DFT results

PBEsol predicts that In4AlGaPAs5 (#8) has an energy relative to the composition-weighted average of In4Ga2PAs5 and In4Al2PAs5 in their Cm forms of 0.466 meV atom⁻¹.